Within PET-MAD-S 1.6 (machine-learned potential), La2Rh [R-3m] (-2.4% biaxial strain in the (0001) plane, other dimensions held) is found to have a strain energy of 13.14 meV per atom and a direction-averaged in-plane stress σip (positive for tension) of -2.920 GPa.
Within DFT-r2SCAN, CuLaGe₂Si [I4mm] is found to have a ρλ along the c-axis of 43.82 10⁻¹⁶ Ω m².
Within r2SCAN+rVV10, PtB [Cmcm] (at the lattice parameters of NiB) is found to have a computed E_gap of 0.00 eV.
Within DFT-HSE06, ZnCu₂SiS₂Te₂ [C2] (ε_biax = -1.5% in the (001) plane) is found to have a maximum first-shell Si–neighbour separation r_max of 2.160 Å and a relative change in the (001) interplanar spacing of 1.462 %.
TaGeAs [P3₂12] was studied in PET-OMat-S (machine-learned potential), where its bulk elastic modulus equals 145 GPa.
Within DFT (LDA), AgAuS2 [C2/m] is found to have a lowest zone-center optical phonon frequency (negative if imaginary) of 59.97 cm⁻¹.
Within PET-OMat-S (machine-learned potential), Al₃NPAs [Imm2] is found to have a Voigt–Reuss–Hill shear modulus of 54.29 GPa, a modulus of elasticity (Hill average) of 136.7 GPa, a Hill-averaged Poisson ratio of 0.259, a theoretical Vickers hardness (Hv, empirical model) of 8.197 GPa, a polycrystalline longitudinal sound velocity of 7.239 km s⁻¹ and a transverse sound velocity vt of the polycrystalline aggregate of 4.128 km s⁻¹.
Within DFT-PBEsol, Nb₂MoN₃ [P6₃/mmc] (remark: without LO-TO splitting) is found to have a top zone-centre optical mode of 660 cm⁻¹.